compound; functional; remark; result; measured
P6/mmm VB2(10-12) on P-1 In4Sn3O12(001); r²SCAN+rVV10; this method failed a lab check: work of separation; interface separation energy 2.73 J/m²; -
Ni on 3C-SiC(001); r²SCAN with HSE06 band edges; this method failed its lab check; "n-type SBH 0.58 eV; p-type SBH 1.65 eV"; "Ni on SiC (3C): Schottky barrier for electrons 0.55 eV (n-type); Ni on SiC (4H): Schottky barrier for holes 1.31 eV ((0001) face, p-type, ideality 1.29, I-V)"
NbPd₃(112) [I4/mmm] on top of InGaN₂(010) [Pmc2₁] [wurtzite (10-10)]; r²SCAN+rVV10 with HSE06 band edges; this method failed a lab check: a barrier's change between two metals on one substrate; "n-type SBH -0.23 eV; p-type SBH 1.83 eV"; -
Yb₃Si₅ on a CdZnTe₂(001) substrate; r²SCAN with HSE06 band edges; "this method failed a lab check: a barrier's change between two contacts on one III–V crystal; this method failed a lab check: a barrier's change between two nitrides or other such compounds on Si or Ge"; "n-type SBH 0.28 eV; p-type SBH 1.20 eV"; -
Cu₃VS₄(110) [P-43m]/Ca₂Nb₂O₇(110) [Fd-3m]; r²SCAN+rVV10 with HSE06 band edges; -; "valence band offset of Cu₃VS₄ with respect to Ca₂Nb₂O₇ 1.42 eV; conduction band offset of Cu₃VS₄ with respect to Ca₂Nb₂O₇ 0.50 eV"; -
In₀.₃₇₅Al₀.₆₂₅As₀.₇₅P₀.₂₅–InP heterointerface grown on InP(001); HSE06 + SOC; -; "conduction band offset of InP with respect to In₀.₃₇₅Al₀.₆₂₅As₀.₇₅P₀.₂₅ -0.497 eV; valence band offset of In₀.₃₇₅Al₀.₆₂₅As₀.₇₅P₀.₂₅ with respect to InP 0.130 eV; computed bandgap of In₀.₃₇₅Al₀.₆₂₅As₀.₇₅P₀.₂₅ 1.751 eV; computed bandgap of InP 1.384 eV"; -
amorphous Zn0.6Ti0.4O1.4 on Si; DFT (r2SCAN); "a learned potential made the glass; this method failed its lab check"; "insulator density 4.396 g/cc; ε_∞ of the gate dielectric 4.206"; -
Be on CdS(0001); DFT (r2SCAN); -; interfacial energy γ 0.91 J/m²; -
β-Al₀.₅In₀.₂₅Ga₁.₂₅O₃–β-Al₁.₅In₀.₂₅Ga₀.₂₅O₃ heterointerface grown on β-Al₀.₅In₀.₂₅Ga₁.₂₅O₃(001); a dielectric-dependent hybrid + SOC; this method failed a lab check: barrier for holes; valence band offset of β-Al₀.₅In₀.₂₅Ga₁.₂₅O₃ with respect to β-Al₁.₅In₀.₂₅Ga₀.₂₅O₃ 0.399 eV; -
HoRh(100) [Pm-3m] on top of LaAlO₃(100) [Pm-3m]; r²SCAN+rVV10 with HSE06 band edges; "this method failed a lab check: a barrier's change between two metals on one substrate; 4f levels left out"; "n-type SBH 1.25 eV; p-type SBH 3.62 eV"; -
IrO₂(100) [P4₂/mnm] covered by ZrO₂(100) [P4₂/nmc] (distorted by relaxation); r²SCAN+rVV10; "an idealized interface; this method failed its lab check"; "ion-clamped inverse interfacial capacitance C_i⁻¹ 2.3 m²/F; ΔEOT in the optical (ion-clamped) limit 0.8 Å"; -
HfGeO₄(112) [I4₁/a] covered by NbSe₂(0001) [P6₃/mmc]; r²SCAN+rVV10; -; "shortest film–substrate distance 2.88 Å; interface dipole -0.70 eV"; -
Ta₂Te₃(20-1) [C2/m] covered by Ru(0001) [P6₃/mmc]; r²SCAN+rVV10; -; "interface separation energy 1.51 J/m²; shortest film–substrate distance 2.59 Å; Φ(Ru) − Φ(Ta₂Te₃) 0.37 eV"; -
Sc₃In on an InAlAs₂(001) substrate; r²SCAN with HSE06 band edges; this method failed its lab check; "n-type SBH 0.10 eV; p-type SBH 1.26 eV"; -
I4/mmm In(110) on Cmc21 Mg2PN3(100); r²SCAN+rVV10; this method failed a lab check: work of separation; interface separation energy 0.85 J/m²; -
CeO₂(111) [Fm-3m]/CsN₃(100) [I4/mcm]; r²SCAN+rVV10 with HSE06 band edges; -; "valence band offset of CeO₂ with respect to CsN₃ -0.42 eV; conduction band offset of CeO₂ with respect to CsN₃ -2.34 eV"; -
Ga₀.₉₃₇₅Al₀.₀₆₂₅N–Ga₀.₆₈₇₅Al₀.₃₁₂₅N heterointerface grown on ZnO(0001); HSE06 + SOC; -; "conduction band offset of Ga0.6875Al0.3125N with respect to Ga0.9375Al0.0625N 0.272 eV; computed bandgap of Ga0.9375Al0.0625N 3.141 eV; computed bandgap of Ga0.6875Al0.3125N 3.553 eV"; -
AlN(11-20) [P6₃mc] covered by Ti₃Se₄(10-10) [P6₃/m]; r²SCAN+rVV10; this method failed a lab check: work of separation; interface separation energy 1.22 J/m²; -
RhIn on a Ge(001) substrate; DFT (r2SCAN); -; interfacial energy γ 0.64 J/m²; -
CuRhO₂(01-12) [R-3m] covered by ScAl₃(110) [Pm-3m]; r²SCAN+rVV10; -; "shortest film–substrate distance 1.95 Å; interface dipole -1.08 eV"; -
I4/mmm WSi2(001) on Pa-3 PtP2(110); r²SCAN+rVV10; -; "shortest film–substrate distance 2.26 Å; interface dipole -0.45 eV"; -
SrMg₂N₂(0001) [P-3m1]/Xe(100) [Fm-3m]; r²SCAN+rVV10 with HSE06 band edges; -; "valence band offset of SrMg₂N₂ with respect to Xe 4.39 eV; conduction band offset of SrMg₂N₂ with respect to Xe 0.36 eV"; -
a-HfSiO₄/Ni₃Al interface; DFT (r2SCAN); "a learned potential made the glass; this method failed a lab check: effective work function on HfO₂"; eWF 4.421 eV; -
Ni(111)–ML TiS₃ interface; r²SCAN+rVV10; the sheet didn't stay whole; "work of adhesion W_adh for rigid separation 2.440 J/m²; interlayer distance 1.941 Å; contact work function 4.935 eV; change in E_vac after adding the 2D layer 0.075 eV"; -